Relaxed structures from a DFT study of the reaction O-TaCl4* + H2O → O-TaCl3(OH)* + HCl (co-reactant's ligand exchange; following O-H* + TaCl5 → O-TaCl4* + HCl; the grafted Ta is bonded to two O of the surface) on hydroxylated monoclinic HfO2(001), with 7.6 bridging OH per nm²

They can include metastable forms, forms that only their symmetry keeps from distorting, and reference structures, such as a clean host or a free molecule. Many lattices were held, and may come from another functional. Learned potentials proposed many of the starting structures, and made any amorphous part.

A slab (4 Cl, 17 H, 32 Hf, 73 O and 1 Ta atoms), relaxed in r2SCAN+rVV10 with the first 36 atoms held:
127
Lattice="10.179 0 0 0 10.3684 0 0 0 30" pbc="T T F"
H 3.292 1.962 6
H 8.381 1.962 6.001
H 3.289 7.146 6
H 8.379 7.145 6
O 3.831 1.323 6.473
O 8.92 1.324 6.473
O 3.829 6.508 6.472
O 8.919 6.507 6.472
H 0.565 0.193 6.641
H 5.654 0.192 6.641
H 0.564 5.377 6.64
H 5.653 5.374 6.643
O 4.339 3.886 6.775
O 9.429 3.885 6.775
O 4.34 9.07 6.774
O 9.429 9.07 6.774
O 1.188 0.791 7.1
O 6.277 0.791 7.099
O 1.187 5.975 7.099
O 6.276 5.973 7.1
Hf 2.993 4.966 7.691
Hf 8.083 4.966 7.691
Hf 2.994 10.15 7.691
Hf 8.083 10.15 7.691
Hf 5.069 2.406 7.925
Hf 10.158 2.406 7.924
Hf 5.069 7.59 7.924
Hf 10.158 7.59 7.924
O 1.733 3.438 8.218
O 6.823 3.437 8.218
O 1.733 8.621 8.218
O 6.823 8.621 8.218
O 3.591 1.225 9.029
O 8.681 1.225 9.029
O 3.592 6.409 9.028
O 8.681 6.409 9.028
O 4.037 3.887 9.303
O 9.12 3.887 9.31
O 4.038 9.073 9.3
O 9.121 9.069 9.31
O 0.809 1.65 9.831
O 5.898 1.656 9.834
O 0.808 6.833 9.832
O 5.901 6.836 9.835
Hf 2.466 2.77 10.192
Hf 7.552 2.777 10.2
Hf 2.465 7.955 10.185
Hf 7.55 7.963 10.204
Hf 4.703 0.216 10.649
Hf 9.787 0.217 10.648
Hf 4.704 5.394 10.649
Hf 9.783 5.402 10.653
O 1.3 4.27 10.919
O 6.397 4.267 10.946
O 1.302 9.453 10.915
O 6.406 9.47 10.929
O 3.135 1.328 11.589
O 8.211 1.33 11.604
O 3.131 6.51 11.589
O 8.21 6.518 11.617
O 3.62 9.017 11.841
O 3.623 3.839 11.854
O 8.704 3.839 11.881
O 8.71 9.031 11.882
O 0.349 0.884 12.518
O 5.451 0.892 12.533
O 0.347 6.071 12.523
O 5.45 6.069 12.524
Hf 2.04 4.925 12.8
Hf 7.158 4.956 12.83
Hf 2.048 10.122 12.789
Hf 7.167 10.162 12.818
Hf 4.252 7.559 13.225
Hf 4.287 2.402 13.257
Hf 9.363 2.38 13.273
Hf 9.376 7.577 13.274
O 5.972 8.652 13.537
O 0.872 3.451 13.564
O 5.974 3.506 13.615
O 0.868 8.668 13.577
O 2.703 1.261 14.138
O 2.698 6.442 14.141
O 7.786 1.294 14.196
O 7.78 6.463 14.235
O 3.164 3.928 14.402
O 3.173 9.109 14.391
O 8.306 3.963 14.478
O 8.267 9.158 14.485
O 10.066 1.716 15.235
O 4.955 1.808 15.233
O 4.993 6.929 15.201
O 10.085 6.928 15.188
Hf 6.69 8.01 15.402
Hf 1.68 2.714 15.494
Hf 6.741 2.772 15.53
Hf 1.688 7.927 15.512
Hf 3.726 0.219 15.743
Hf 3.724 5.381 15.765
Hf 8.887 5.406 15.836
Hf 8.838 0.24 15.901
O 0.512 4.374 16.147
O 5.598 9.667 16.124
O 5.519 4.382 16.342
O 0.472 9.509 16.269
H 6.209 10.366 16.51
O 7.282 1.228 16.695
O 2.398 1.291 16.695
O 2.439 6.499 16.69
H 1.062 4.867 16.784
H 6.122 5.01 16.783
O 7.318 6.486 16.787
H 1.054 10.07 16.819
O 2.86 3.841 16.95
O 2.93 9.039 16.936
O 8.004 3.848 16.97
O 7.923 8.867 17.074
H 3.345 3.221 17.501
H 3.43 8.429 17.491
H 7.751 4.005 17.894
O 9.481 0.823 18.013
Cl 9.889 6.471 18.171
H 8.7 1.35 18.254
Ta 7.706 7.552 18.415
H 9.515 0.095 18.663
Cl 5.519 8.203 18.9
Cl 7.167 5.544 19.661
Cl 8.745 8.835 20.091

A slab (3 Cl, 16 H, 32 Hf, 73 O and 1 Ta atoms), relaxed in r2SCAN+rVV10 with the first 36 atoms held:
125
Lattice="10.179 0 0 0 10.3684 0 0 0 30" pbc="T T F"
H 3.292 1.962 6
H 8.381 1.962 6.001
H 3.289 7.146 6
H 8.379 7.145 6
O 3.831 1.323 6.473
O 8.92 1.324 6.473
O 3.829 6.508 6.472
O 8.919 6.507 6.472
H 0.565 0.193 6.641
H 5.654 0.192 6.641
H 0.564 5.377 6.64
H 5.653 5.374 6.643
O 4.339 3.886 6.775
O 9.429 3.885 6.775
O 4.34 9.07 6.774
O 9.429 9.07 6.774
O 1.188 0.791 7.1
O 6.277 0.791 7.099
O 1.187 5.975 7.099
O 6.276 5.973 7.1
Hf 2.993 4.966 7.691
Hf 8.083 4.966 7.691
Hf 2.994 10.15 7.691
Hf 8.083 10.15 7.691
Hf 5.069 2.406 7.925
Hf 10.158 2.406 7.924
Hf 5.069 7.59 7.924
Hf 10.158 7.59 7.924
O 1.733 3.438 8.218
O 6.823 3.437 8.218
O 1.733 8.621 8.218
O 6.823 8.621 8.218
O 3.591 1.225 9.029
O 8.681 1.225 9.029
O 3.592 6.409 9.028
O 8.681 6.409 9.028
O 4.038 3.888 9.307
O 9.12 3.887 9.311
O 4.036 9.072 9.3
O 9.123 9.07 9.303
O 0.811 1.652 9.829
O 5.899 1.653 9.831
O 0.807 6.834 9.833
O 5.903 6.831 9.835
Hf 2.465 2.772 10.195
Hf 7.549 2.777 10.2
Hf 2.464 7.955 10.187
Hf 7.554 7.959 10.198
Hf 4.694 0.219 10.646
Hf 9.788 0.217 10.646
Hf 4.707 5.395 10.656
Hf 9.785 5.4 10.653
O 1.304 4.271 10.923
O 1.302 9.454 10.918
O 6.393 9.46 10.921
O 6.394 4.261 10.958
O 3.13 1.329 11.591
O 8.21 1.331 11.598
O 3.131 6.508 11.594
O 8.211 6.513 11.616
O 3.615 9.018 11.846
O 3.627 3.838 11.865
O 8.709 3.841 11.883
O 8.706 9.026 11.855
O 0.346 0.888 12.518
O 5.449 0.902 12.523
O 0.355 6.071 12.52
O 5.449 6.072 12.537
Hf 2.046 4.928 12.806
Hf 7.159 4.949 12.844
Hf 2.051 10.137 12.79
Hf 7.154 10.154 12.788
Hf 4.244 7.561 13.235
Hf 4.3 2.407 13.271
Hf 9.366 2.392 13.275
Hf 9.374 7.573 13.26
O 0.889 3.442 13.561
O 5.983 3.497 13.632
O 0.853 8.695 13.584
O 5.939 8.673 13.553
O 2.72 1.273 14.149
O 7.79 1.28 14.178
O 2.684 6.453 14.157
O 7.777 6.465 14.236
O 3.174 3.943 14.419
O 3.162 9.125 14.399
O 8.244 9.147 14.41
O 8.31 3.951 14.481
O 10.079 1.711 15.246
O 4.961 6.941 15.225
O 10.081 6.957 15.169
O 4.992 1.778 15.252
Hf 6.687 8.001 15.41
Hf 1.678 2.719 15.499
Hf 1.668 7.952 15.508
Hf 6.779 2.757 15.552
Hf 3.741 0.218 15.759
Hf 8.822 0.191 15.802
Hf 3.699 5.393 15.787
Hf 8.886 5.434 15.864
O 0.519 4.397 16.13
O 5.599 9.639 16.201
O 5.504 4.371 16.329
O 0.47 9.56 16.318
H 6.216 10.285 16.634
O 7.424 1.218 16.71
O 2.399 1.284 16.702
H 1.101 4.967 16.673
O 2.328 6.47 16.705
H 6.11 4.994 16.777
O 7.265 6.503 16.789
H 1.084 10.136 16.819
O 2.945 9.015 16.931
O 2.859 3.839 16.967
O 7.99 3.861 16.956
O 8.019 8.853 16.952
H 3.374 3.219 17.491
H 3.398 8.453 17.565
O 9.517 6.331 17.751
H 7.834 3.916 17.909
H 0.224 6.407 18.126
Ta 7.957 7.535 18.351
Cl 6.02 8.54 19.197
Cl 7.33 5.644 19.697
Cl 9.553 8.559 19.68

A slab (3 Cl, 16 H, 32 Hf, 73 O and 1 Ta atoms), relaxed in r2SCAN+rVV10 with the first 36 atoms held:
125
Lattice="10.179 0 0 0 10.3684 0 0 0 30" pbc="T T F"
H 3.292 1.962 6
H 8.381 1.962 6.001
H 3.289 7.146 6
H 8.379 7.145 6
O 3.831 1.323 6.473
O 8.92 1.324 6.473
O 3.829 6.508 6.472
O 8.919 6.507 6.472
H 0.565 0.193 6.641
H 5.654 0.192 6.641
H 0.564 5.377 6.64
H 5.653 5.374 6.643
O 4.339 3.886 6.775
O 9.429 3.885 6.775
O 4.34 9.07 6.774
O 9.429 9.07 6.774
O 1.188 0.791 7.1
O 6.277 0.791 7.099
O 1.187 5.975 7.099
O 6.276 5.973 7.1
Hf 2.993 4.966 7.691
Hf 8.083 4.966 7.691
Hf 2.994 10.15 7.691
Hf 8.083 10.15 7.691
Hf 5.069 2.406 7.925
Hf 10.158 2.406 7.924
Hf 5.069 7.59 7.924
Hf 10.158 7.59 7.924
O 1.733 3.438 8.218
O 6.823 3.437 8.218
O 1.733 8.621 8.218
O 6.823 8.621 8.218
O 3.591 1.225 9.029
O 8.681 1.225 9.029
O 3.592 6.409 9.028
O 8.681 6.409 9.028
O 4.037 3.887 9.305
O 9.12 3.888 9.312
O 4.035 9.073 9.302
O 9.123 9.07 9.306
O 0.813 1.647 9.828
O 5.898 1.655 9.832
O 0.808 6.831 9.831
O 5.903 6.833 9.834
Hf 2.465 2.772 10.195
Hf 7.549 2.777 10.2
Hf 2.463 7.955 10.187
Hf 7.554 7.959 10.2
Hf 4.695 0.219 10.647
Hf 9.788 0.217 10.647
Hf 4.706 5.395 10.653
Hf 9.784 5.402 10.654
O 1.301 4.269 10.925
O 1.296 9.445 10.928
O 6.398 9.466 10.919
O 6.396 4.264 10.952
O 3.131 1.329 11.59
O 8.212 1.33 11.598
O 3.13 6.509 11.592
O 8.213 6.514 11.613
O 3.627 3.839 11.861
O 8.706 3.841 11.886
O 3.614 9.021 11.85
O 8.708 9.025 11.867
O 0.351 0.894 12.516
O 5.451 0.902 12.524
O 0.356 6.078 12.524
O 5.448 6.071 12.529
Hf 2.046 4.929 12.806
Hf 7.158 4.955 12.837
Hf 2.049 10.13 12.798
Hf 7.154 10.154 12.792
Hf 4.242 7.558 13.234
Hf 4.3 2.409 13.267
Hf 9.365 2.388 13.274
Hf 9.383 7.576 13.271
O 5.948 8.665 13.538
O 0.875 3.455 13.566
O 5.983 3.502 13.629
O 0.85 8.703 13.613
O 2.719 1.268 14.144
O 7.786 1.284 14.18
O 2.681 6.448 14.154
O 7.789 6.467 14.223
O 3.171 3.932 14.408
O 3.164 9.114 14.414
O 8.247 9.149 14.432
O 8.307 3.963 14.489
O 10.078 1.705 15.236
O 4.987 6.926 15.196
O 10.079 6.958 15.208
O 4.987 1.792 15.251
Hf 6.689 7.997 15.398
Hf 1.678 2.725 15.49
Hf 6.774 2.764 15.552
Hf 1.672 7.957 15.55
Hf 3.732 0.23 15.756
Hf 8.818 0.204 15.812
Hf 3.719 5.39 15.772
Hf 8.88 5.428 15.859
O 0.517 4.382 16.137
O 5.59 9.646 16.163
O 5.517 4.375 16.339
O 0.448 9.559 16.356
H 6.2 10.283 16.613
O 7.42 1.236 16.714
O 2.394 1.303 16.699
O 2.463 6.538 16.706
H 1.037 4.829 16.829
H 6.119 4.985 16.807
O 7.328 6.517 16.765
H 1.059 10.124 16.872
O 2.849 3.855 16.96
O 7.996 3.866 16.969
O 7.944 8.904 17.008
O 2.932 9.072 16.973
H 3.346 3.238 17.505
H 3.473 8.44 17.458
H 7.826 3.899 17.919
Cl 9.836 6.37 18.21
Ta 7.701 7.646 18.411
O 5.895 8.197 18.693
H 5.383 7.71 19.351
Cl 6.995 5.684 19.679
Cl 8.768 8.878 20.047

A slab (3 Cl, 16 H, 32 Hf, 73 O and 1 Ta atoms), relaxed in r2SCAN+rVV10 with the first 36 atoms held:
125
Lattice="10.179 0 0 0 10.3684 0 0 0 30" pbc="T T F"
H 3.292 1.962 6
H 8.381 1.962 6.001
H 3.289 7.146 6
H 8.379 7.145 6
O 3.831 1.323 6.473
O 8.92 1.324 6.473
O 3.829 6.508 6.472
O 8.919 6.507 6.472
H 0.565 0.193 6.641
H 5.654 0.192 6.641
H 0.564 5.377 6.64
H 5.653 5.374 6.643
O 4.339 3.886 6.775
O 9.429 3.885 6.775
O 4.34 9.07 6.774
O 9.429 9.07 6.774
O 1.188 0.791 7.1
O 6.277 0.791 7.099
O 1.187 5.975 7.099
O 6.276 5.973 7.1
Hf 2.993 4.966 7.691
Hf 8.083 4.966 7.691
Hf 2.994 10.15 7.691
Hf 8.083 10.15 7.691
Hf 5.069 2.406 7.925
Hf 10.158 2.406 7.924
Hf 5.069 7.59 7.924
Hf 10.158 7.59 7.924
O 1.733 3.438 8.218
O 6.823 3.437 8.218
O 1.733 8.621 8.218
O 6.823 8.621 8.218
O 3.591 1.225 9.029
O 8.681 1.225 9.029
O 3.592 6.409 9.028
O 8.681 6.409 9.028
O 4.037 3.888 9.306
O 9.12 3.887 9.312
O 4.034 9.072 9.303
O 9.123 9.07 9.304
O 0.814 1.647 9.827
O 5.899 1.652 9.83
O 0.809 6.83 9.831
O 5.904 6.83 9.833
Hf 2.465 2.772 10.195
Hf 7.549 2.777 10.2
Hf 2.463 7.954 10.189
Hf 7.554 7.958 10.199
Hf 4.694 0.22 10.648
Hf 9.788 0.217 10.646
Hf 4.705 5.397 10.655
Hf 9.785 5.4 10.653
O 1.301 4.266 10.927
O 1.297 9.445 10.927
O 6.391 9.457 10.924
O 6.393 4.263 10.957
O 3.129 1.33 11.592
O 8.212 1.33 11.596
O 3.13 6.51 11.594
O 8.213 6.512 11.612
O 3.627 3.84 11.862
O 8.706 3.84 11.886
O 3.613 9.022 11.854
O 8.706 9.024 11.86
O 0.349 0.893 12.517
O 5.453 0.908 12.517
O 0.358 6.076 12.519
O 5.452 6.081 12.532
Hf 2.048 4.928 12.809
Hf 7.157 4.954 12.838
Hf 2.046 10.13 12.8
Hf 7.154 10.157 12.787
Hf 4.242 7.564 13.242
Hf 4.294 2.404 13.267
Hf 9.365 2.388 13.277
Hf 9.383 7.572 13.264
O 0.873 3.457 13.575
O 5.978 3.501 13.63
O 0.847 8.7 13.606
O 5.933 8.695 13.567
O 2.713 1.269 14.148
O 7.788 1.284 14.176
O 2.685 6.449 14.153
O 7.782 6.475 14.221
O 3.17 3.932 14.412
O 3.155 9.116 14.417
O 8.249 9.151 14.417
O 8.303 3.967 14.487
O 10.073 1.701 15.243
O 4.988 1.771 15.243
O 4.982 6.938 15.207
O 10.077 6.947 15.193
Hf 6.704 7.983 15.398
Hf 1.674 2.725 15.498
Hf 6.772 2.761 15.541
Hf 1.668 7.944 15.545
Hf 3.723 0.224 15.764
Hf 8.823 0.18 15.811
Hf 3.72 5.39 15.779
Hf 8.882 5.426 15.871
O 0.515 4.374 16.155
O 5.52 4.367 16.329
O 0.455 9.556 16.35
O 5.588 9.674 16.256
H 6.245 0.027 16.512
O 7.387 1.197 16.693
O 2.389 1.295 16.705
O 2.442 6.522 16.702
O 7.307 6.477 16.75
H 1.035 4.832 16.841
H 6.124 4.99 16.782
H 1.07 10.126 16.854
O 2.858 3.846 16.959
O 8.003 3.83 16.96
O 7.966 8.859 16.97
O 2.941 9.046 16.965
H 3.347 3.24 17.522
H 3.332 8.414 17.577
H 7.839 3.845 17.912
H 5.564 8.939 17.856
Cl 9.815 6.393 18.192
Ta 7.606 7.624 18.414
O 5.807 8.211 18.47
Cl 6.912 5.733 19.675
Cl 8.608 8.906 20.046

A slab (3 Cl, 16 H, 32 Hf, 73 O and 1 Ta atoms), relaxed in r2SCAN+rVV10 with the first 36 atoms held:
125
Lattice="10.179 0 0 0 10.3684 0 0 0 30" pbc="T T F"
H 3.292 1.962 6
H 8.381 1.962 6.001
H 3.289 7.146 6
H 8.379 7.145 6
O 3.831 1.323 6.473
O 8.92 1.324 6.473
O 3.829 6.508 6.472
O 8.919 6.507 6.472
H 0.565 0.193 6.641
H 5.654 0.192 6.641
H 0.564 5.377 6.64
H 5.653 5.374 6.643
O 4.339 3.886 6.775
O 9.429 3.885 6.775
O 4.34 9.07 6.774
O 9.429 9.07 6.774
O 1.188 0.791 7.1
O 6.277 0.791 7.099
O 1.187 5.975 7.099
O 6.276 5.973 7.1
Hf 2.993 4.966 7.691
Hf 8.083 4.966 7.691
Hf 2.994 10.15 7.691
Hf 8.083 10.15 7.691
Hf 5.069 2.406 7.925
Hf 10.158 2.406 7.924
Hf 5.069 7.59 7.924
Hf 10.158 7.59 7.924
O 1.733 3.438 8.218
O 6.823 3.437 8.218
O 1.733 8.621 8.218
O 6.823 8.621 8.218
O 3.591 1.225 9.029
O 8.681 1.225 9.029
O 3.592 6.409 9.028
O 8.681 6.409 9.028
O 4.038 3.888 9.306
O 9.12 3.887 9.311
O 4.036 9.072 9.3
O 9.124 9.07 9.303
O 0.81 1.652 9.83
O 5.899 1.653 9.832
O 0.807 6.834 9.833
O 5.903 6.831 9.836
Hf 2.465 2.772 10.195
Hf 7.55 2.777 10.2
Hf 2.465 7.955 10.187
Hf 7.554 7.959 10.198
Hf 4.695 0.218 10.646
Hf 9.787 0.217 10.646
Hf 4.707 5.395 10.656
Hf 9.785 5.4 10.653
O 1.305 4.272 10.921
O 1.303 9.454 10.917
O 6.393 9.46 10.922
O 6.395 4.262 10.958
O 3.13 1.329 11.59
O 8.21 1.331 11.598
O 3.131 6.508 11.594
O 8.211 6.513 11.617
O 3.616 9.017 11.845
O 3.628 3.837 11.864
O 8.709 3.841 11.882
O 8.706 9.026 11.854
O 0.345 0.887 12.519
O 5.447 0.9 12.524
O 0.355 6.07 12.52
O 5.448 6.07 12.539
Hf 2.047 4.928 12.805
Hf 7.16 4.949 12.845
Hf 2.051 10.136 12.79
Hf 7.154 10.152 12.789
Hf 4.245 7.561 13.235
Hf 4.3 2.406 13.27
Hf 9.365 2.391 13.274
Hf 9.374 7.572 13.26
O 0.891 3.439 13.558
O 5.984 3.495 13.631
O 0.855 8.693 13.583
O 5.94 8.671 13.554
O 2.72 1.273 14.149
O 7.79 1.278 14.178
O 2.685 6.453 14.157
O 7.778 6.464 14.238
O 3.175 3.943 14.416
O 3.163 9.125 14.397
O 8.245 9.145 14.41
O 8.31 3.951 14.48
O 10.077 1.712 15.245
O 4.961 6.939 15.228
O 10.082 6.957 15.166
O 4.99 1.78 15.253
Hf 6.687 8 15.413
Hf 1.676 2.719 15.497
Hf 1.67 7.95 15.507
Hf 6.78 2.755 15.551
Hf 3.742 0.217 15.757
Hf 8.824 0.189 15.801
Hf 3.702 5.389 15.786
Hf 8.888 5.434 15.864
O 0.521 4.401 16.126
O 5.603 9.644 16.195
O 5.507 4.371 16.327
O 0.476 9.563 16.315
H 1.11 4.987 16.648
H 6.221 10.294 16.622
O 7.424 1.216 16.709
O 2.394 1.278 16.7
O 2.325 6.463 16.703
H 6.114 4.995 16.772
O 7.267 6.499 16.793
H 1.092 10.152 16.8
O 2.953 9.009 16.928
O 2.86 3.832 16.962
O 7.995 3.858 16.955
O 8.021 8.854 16.951
H 3.361 3.202 17.486
H 3.417 8.447 17.555
O 9.525 6.343 17.744
H 7.848 3.901 17.91
H 0.231 6.409 18.124
Ta 7.962 7.534 18.351
Cl 5.988 8.493 19.167
Cl 7.396 5.648 19.728
Cl 9.538 8.592 19.677

A slab (3 Cl, 16 H, 32 Hf, 73 O and 1 Ta atoms), relaxed in r2SCAN+rVV10 with the first 36 atoms held:
125
Lattice="10.179 0 0 0 10.3684 0 0 0 30" pbc="T T F"
H 3.292 1.962 6
H 8.381 1.962 6.001
H 3.289 7.146 6
H 8.379 7.145 6
O 3.831 1.323 6.473
O 8.92 1.324 6.473
O 3.829 6.508 6.472
O 8.919 6.507 6.472
H 0.565 0.193 6.641
H 5.654 0.192 6.641
H 0.564 5.377 6.64
H 5.653 5.374 6.643
O 4.339 3.886 6.775
O 9.429 3.885 6.775
O 4.34 9.07 6.774
O 9.429 9.07 6.774
O 1.188 0.791 7.1
O 6.277 0.791 7.099
O 1.187 5.975 7.099
O 6.276 5.973 7.1
Hf 2.993 4.966 7.691
Hf 8.083 4.966 7.691
Hf 2.994 10.15 7.691
Hf 8.083 10.15 7.691
Hf 5.069 2.406 7.925
Hf 10.158 2.406 7.924
Hf 5.069 7.59 7.924
Hf 10.158 7.59 7.924
O 1.733 3.438 8.218
O 6.823 3.437 8.218
O 1.733 8.621 8.218
O 6.823 8.621 8.218
O 3.591 1.225 9.029
O 8.681 1.225 9.029
O 3.592 6.409 9.028
O 8.681 6.409 9.028
O 4.033 3.886 9.302
O 9.123 3.883 9.298
O 4.036 9.07 9.312
O 9.12 9.071 9.318
O 0.811 1.644 9.83
O 5.908 1.637 9.827
O 0.816 6.83 9.819
O 5.905 6.828 9.82
Hf 2.463 2.77 10.189
Hf 7.556 2.77 10.194
Hf 2.461 7.96 10.199
Hf 7.546 7.961 10.202
Hf 4.688 5.409 10.643
Hf 9.788 5.4 10.638
Hf 4.71 0.213 10.659
Hf 9.791 0.216 10.662
O 1.293 4.255 10.931
O 6.371 4.251 10.931
O 1.305 9.452 10.94
O 6.392 9.441 10.968
O 3.134 1.326 11.598
O 8.211 1.329 11.622
O 3.127 6.518 11.588
O 8.218 6.514 11.587
O 8.7 3.84 11.84
O 3.607 3.844 11.852
O 3.633 9.03 11.883
O 8.708 9.035 11.899
O 0.364 0.901 12.523
O 5.463 0.907 12.53
O 0.365 6.093 12.49
O 5.457 6.112 12.497
Hf 2.049 4.955 12.796
Hf 7.139 4.959 12.774
Hf 2.061 10.126 12.83
Hf 7.157 10.133 12.858
Hf 4.237 2.381 13.24
Hf 9.354 2.384 13.259
Hf 4.308 7.6 13.277
Hf 9.388 7.575 13.259
O 5.892 3.542 13.615
O 0.803 3.551 13.619
O 0.896 8.643 13.573
O 6.005 8.673 13.64
O 2.746 6.466 14.143
O 7.811 6.453 14.145
O 2.656 1.306 14.164
O 7.766 1.275 14.253
O 3.134 3.947 14.408
O 8.211 3.946 14.365
O 3.183 9.15 14.465
O 8.333 9.119 14.533
O 4.944 1.744 15.178
O 10.04 1.756 15.182
O 10.115 6.85 15.181
O 5.055 6.871 15.227
Hf 6.676 2.79 15.442
Hf 1.611 2.795 15.533
Hf 6.864 7.84 15.511
Hf 1.687 7.884 15.479
Hf 8.877 5.313 15.756
Hf 3.755 5.37 15.772
Hf 3.643 0.324 15.858
Hf 8.876 0.257 15.92
O 0.432 9.462 16.198
O 5.582 4.38 16.344
O 5.401 9.291 16.285
O 0.492 4.407 16.386
H 4.692 8.691 16.625
O 7.061 1.147 16.741
O 2.209 1.301 16.693
O 2.347 6.391 16.67
O 7.542 6.38 16.697
O 8.067 3.621 16.826
H 6.218 4.995 16.774
H 1.138 5.062 16.756
H 0.942 10.013 16.825
O 2.965 3.798 16.942
O 2.912 8.943 16.926
O 7.758 9.113 17.101
H 3.485 3.168 17.447
H 8.526 3.074 17.486
O 4.639 0.741 17.805
H 2.904 8.708 17.86
Ta 6.444 10.164 17.97
Cl 9.645 1.119 18.158
H 4.084 0.88 18.58
Cl 5.415 8.26 19.021
Cl 6.894 0.708 20.02

A slab (3 Cl, 16 H, 32 Hf, 73 O and 1 Ta atoms), relaxed in r2SCAN+rVV10 with the first 36 atoms held:
125
Lattice="10.179 0 0 0 10.3684 0 0 0 30" pbc="T T F"
H 3.292 1.962 6
H 8.381 1.962 6.001
H 3.289 7.146 6
H 8.379 7.145 6
O 3.831 1.323 6.473
O 8.92 1.324 6.473
O 3.829 6.508 6.472
O 8.919 6.507 6.472
H 0.565 0.193 6.641
H 5.654 0.192 6.641
H 0.564 5.377 6.64
H 5.653 5.374 6.643
O 4.339 3.886 6.775
O 9.429 3.885 6.775
O 4.34 9.07 6.774
O 9.429 9.07 6.774
O 1.188 0.791 7.1
O 6.277 0.791 7.099
O 1.187 5.975 7.099
O 6.276 5.973 7.1
Hf 2.993 4.966 7.691
Hf 8.083 4.966 7.691
Hf 2.994 10.15 7.691
Hf 8.083 10.15 7.691
Hf 5.069 2.406 7.925
Hf 10.158 2.406 7.924
Hf 5.069 7.59 7.924
Hf 10.158 7.59 7.924
O 1.733 3.438 8.218
O 6.823 3.437 8.218
O 1.733 8.621 8.218
O 6.823 8.621 8.218
O 3.591 1.225 9.029
O 8.681 1.225 9.029
O 3.592 6.409 9.028
O 8.681 6.409 9.028
O 4.037 3.887 9.304
O 9.121 3.888 9.311
O 4.035 9.073 9.3
O 9.124 9.07 9.303
O 0.811 1.65 9.83
O 5.897 1.657 9.834
O 0.806 6.834 9.833
O 5.902 6.835 9.836
Hf 2.465 2.772 10.194
Hf 7.551 2.776 10.2
Hf 2.465 7.954 10.187
Hf 7.554 7.959 10.199
Hf 4.695 0.218 10.647
Hf 9.787 0.215 10.646
Hf 4.706 5.394 10.652
Hf 9.784 5.4 10.655
O 1.304 4.274 10.92
O 6.399 4.267 10.949
O 1.3 9.449 10.922
O 6.399 9.468 10.916
O 3.129 1.329 11.59
O 8.211 1.328 11.6
O 3.131 6.508 11.591
O 8.211 6.513 11.617
O 3.617 9.018 11.846
O 3.628 3.838 11.857
O 8.707 3.837 11.884
O 8.71 9.021 11.858
O 0.346 0.884 12.52
O 5.445 0.894 12.529
O 0.352 6.071 12.528
O 5.446 6.065 12.532
Hf 2.048 4.931 12.803
Hf 7.159 4.954 12.835
Hf 2.05 10.127 12.793
Hf 7.154 10.151 12.79
Hf 4.251 7.561 13.235
Hf 4.297 2.409 13.263
Hf 9.366 2.384 13.277
Hf 9.379 7.577 13.27
O 5.961 8.652 13.533
O 0.88 3.445 13.556
O 5.986 3.496 13.619
O 0.857 8.686 13.598
O 2.715 1.27 14.142
O 7.781 1.281 14.184
O 2.69 6.451 14.15
O 7.785 6.464 14.238
O 3.172 3.937 14.402
O 3.166 9.119 14.4
O 8.258 9.149 14.414
O 8.304 3.969 14.483
O 10.071 1.713 15.243
O 4.992 6.932 15.211
O 10.074 6.958 15.212
O 4.974 1.81 15.254
Hf 6.704 8.004 15.409
Hf 1.675 2.724 15.486
Hf 6.771 2.758 15.543
Hf 1.678 7.951 15.536
Hf 3.727 0.232 15.747
Hf 8.807 0.193 15.819
Hf 3.727 5.391 15.768
Hf 8.883 5.425 15.853
O 0.525 4.396 16.122
O 5.601 9.681 16.096
O 5.536 4.385 16.336
O 0.454 9.563 16.33
H 6.202 10.306 16.576
O 2.389 1.301 16.699
O 7.418 1.25 16.722
H 1.079 4.906 16.744
O 2.434 6.509 16.693
H 6.148 4.996 16.79
O 7.346 6.518 16.814
H 1.066 10.14 16.833
O 2.936 9.054 16.942
O 2.863 3.848 16.951
O 8.017 3.854 16.958
O 7.936 8.909 16.96
H 3.347 3.208 17.481
H 3.435 8.463 17.516
H 8.005 3.698 17.907
Cl 9.879 6.352 18.215
Ta 7.801 7.626 18.435
Cl 5.602 8.411 18.879
O 7.285 6.217 19.632
Cl 8.969 9.053 19.843
H 6.458 6.128 20.112
